DFT results

crystal; space group; system; method; remark; result
gallium phosphide GaP; F4̄3m, no. 216; γ-line for a rigid shift of 1/6[112̄] on the (111) plane, glide-set slip next to an existing ISF, twinning path; HSE06 on r2SCAN geometries; not checked against measurements; "unstable stacking fault energy γ_usf relative to the perfect crystal, relaxed only along the fault normal 1467 mJ/m²; generalized stacking fault energy (GSFE) at the end of the slip path, referenced to the perfect crystal, relaxed only normal to the fault plane 31.4 mJ/m²"
clean ruthenium (0001) surface; -; "reaction Ru(EtCp)2 → C14H17Ru* + H* (by C-H scission; Ru(EtCp)2 = bis(ethylcyclopentadienyl)ruthenium) at a full inhibitor layer of acetic acid (bound by AcOH → C2H3O2* + ½ H2; 7.6 per nm²), less one molecule per cell,, 1.57 nm² surface unit cell, gas-phase pressure of 10 Pa"; transition-state theory on rev-vdW-DF2//r2SCAN+rVV10; "not checked against measurements; assumes that the H is carried off; with estimated vibrations"; "lg(r_net / s⁻¹) per site, competing pathways excluded, T = 150 °C -7.7; lg(r_net / s⁻¹) per site, competing pathways excluded, T = 250 °C -6.5; lg(r_net / s⁻¹) per site, competing pathways excluded, T = 350 °C -5.7"
6.25 cat.% Sr-doped monoclinic (P21/c) ZrO₂ with charge-compensating vacancies on 3.12% of the oxygen sites and the dopants filling consecutive cation planes perpendicular to the c axis of the polar phase; -; Zr₃₀Sr₂O₆₂ supercell, zero stress; r2SCAN+rVV10; not checked against measurements; ⟨ε_∞⟩ 4.75
3C-SiC; -; vanadium substituting for Si, 1×10²⁰ cm⁻³ of defects in the +1 charge state, neglecting phonon-carrier scattering; r2SCAN + T-matrix and Boltzmann transport; "this method missed its lab check on dopants that give free carriers; the defect's scattering is probably a little low; may not be converged in the phonon mesh"; "lattice thermal conductivity κ_L at 300 K for a boundary mean free path of 20 nm 30.8 W/(m·K); lattice thermal conductivity κ_L at 300 K for a boundary mean free path of 100 nm 70.6 W/(m·K); lattice thermal conductivity κ_L at 300 K for a boundary mean free path of 1000 nm 136 W/(m·K)"
gaseous AsOCl; -; name: chlorooxoarsenic; ωB97M-V//ωB97X-D3(BJ); -; "As-centred 4p character of the orbital holding the additional electron in the structurally relaxed anion 68 %; O-centred 2p character of the orbital holding the additional electron in the structurally relaxed anion 24 %; Cl-centred 3p character of the orbital holding the additional electron in the structurally relaxed anion 5 %; r.m.s. radius of the attached electron's orbital in the geometry-optimised anion 1.8 Å"
gas-phase dissociative electron attachment e⁻ + SiHMe(OEt)2 → SiMe(OEt)2 + H⁻; -; -; r2SCAN-D4//ωB97X-D3(BJ); not checked against measurements; thermochemical onset at 0 K 3.16 eV
gas-phase reaction SnCl2(C2H4) → SnCl2 + C2H4; -; -; PBE0-D3(BJ); "not checked against measurements; a ligand is only loosely held"; "BDE_298 35.5 kJ mol⁻¹; entropy of reaction at 298 K and 1 bar 125 J/(mol K)"
non-crystalline In₂O₃; -; "O atom (bonded to 3 In; 2.04 Å from the defect) at interstitial H (charge +1; as a hydroxyl; nearest metals In at 2.5 Å, In at 2.6 Å, In at 2.9 Å, In at 3.1 Å and In at 3.3 Å)"; HSE06 on r2SCAN geometries; "such values missed their lab check; a learned potential made the glass; the structure isn't a minimum in HSE06; the sign means little, as η is near 1"; nuclear quadrupole coupling constant C_Q of ¹⁷O 4.98 MHz
α-Al₂O₃; R3̄c, no. 167; O–O complex (Oᵢ–Oᵢ), charge 0, C2 symmetry, local vibrational mode: the 3rd highest of 4 found about its light atoms, mostly of atoms other than the defect's O and O; r2SCAN; the structure may be metastable in r2SCAN; "fraction of the mode's kinetic energy on an O atom 1.37 Å from the defect O (larger fraction of 2 such atoms) 0.17; fractional contribution to the mode kinetic energy from the lesser contributor of 2 oxygen atoms 1.37 Å from the defect's oxygen 0.14; normalised kinetic energy distribution (KED) weight of the Al atom contributing more to the mode out of 2 nearby 0.13; fraction of the mode's kinetic energy on a nearby Al atom (smaller contribution of 2 such atoms) 0.12; mode kinetic energy fraction on Al at 1.75 Å from the defect O atom (higher value of 2 such neighbors) 0.03; mode kinetic energy fraction on Al at 1.75 Å from the defect O atom (lower value of 2 such neighbors) 0.02"
LuOs2Si2; I4/mmm; r2SCAN structure; r2SCAN with spin–orbit coupling + Boltzmann transport with a constant relaxation time; the same calculation in r2SCAN missed its lab check on Hall coefficients for a constant mean free path; "ordinary R_H (B ∥ a, B → 0, 295 K) 1.27 ×10⁻¹⁰ m³/C; ordinary Hall resistivity per unit field ρ_H/B at 295 K for weak B along c (negative for electron-like conduction) 1.50 ×10⁻¹⁰ m³/C; ordinary Hall coefficient R_0 in the weak-field limit at 295 K, averaged over directions (negative for electron-like carriers) 1.35 ×10⁻¹⁰ m³/C"
amorphous InGaZnO4 (cooled at 3 K/ps); -; Ga atom (bonded to 4 O at 1.80 to 1.93 Å), defect-free, quenched sample 4; r2SCAN with semicore states; "such values missed their lab check; a learned potential made the glass"; ⁷¹Ga C_Q -16.5 MHz
the gas-phase protolysis TiF4 + HCOOH → Ti(HCOO)F3 + HF; -; -; r2SCAN-D4//ωB97X-D3(BJ); "the same calculation in ωB97M-V missed its lab check on activation energies; the saddle lies below the separated products"; 298 K activation enthalpy for the singlet channel measured from the separated-reactant asymptote 19.1 kJ mol⁻¹
MnP-type PdSi(010) with one F adatom per surface cell; -; lateral cell area of 137 Å²; LAK + Boltzmann transport; the same calculation in r2SCAN missed its lab check on pure metals; "surface diffuseness 1 − p (0 = fully specular) 0.655; surface-scattering contribution to the resistivity–thickness product per surface, thick-film limit, averaged over current directions 14.83 μΩ cm nm; (ρ − ρ_bulk)·d per surface of a thick film, current parallel to [100] 12.07 μΩ cm nm; (ρ − ρ_bulk)·d per surface of a thick film, current parallel to [001] 17.58 μΩ cm nm; diffuse-scattering cross-section of a single defect 23.0 Å²; rise in ρd above the clean-surface value, normalised to one defect per nm² 5.20 μΩ cm nm"
wurtzite GaN; P6₃mc, no. 186; K substituting for Ga, M_tot = 1 μ_B at q = +1, M_tot = 2 μ_B at q = 0; HSE06; "the spin is unsure; may be a broken-symmetry spin state; other motions may carry the capture; the carrier changes its orbital on the way; such barriers missed their lab check, and real ones can be far lower"; activation barrier for capture of an electron at charge +1, Marcus model 1.53 eV
the gas-phase dissociative ionization e⁻ + TaHCl → TaCl + H⁺ + 2 e⁻; -; -; B2GP-PLYP-D3(BJ)//ωB97X-D3(BJ); "not checked against measurements; includes a large, rough spin-orbit shift; a ground state's spin is unsure; spin-contaminated"; thermochemical onset at 0 K 16.41 eV
gaseous SiHF(OSiH3)2; -; -; ωB97X-D3(BJ); -; μ 1.44 D